orthorhombic Au2MgMn2Sn in Imm2 by r2SCAN+rVV10 (remark: not the ground state; doubtful: the cell and its end members may not have kept one structure) => energy of mixing from MgMn4Sn and MgAu4Sn in the F-43m structure -319.9 meV/atom